| Formula | Symmetry | Method | Formation energy [eV per atom] |
|---|---|---|---|
| Sb2SiS5 | P-1, no. 2 | r2SCAN+rVV10 | -0.42 |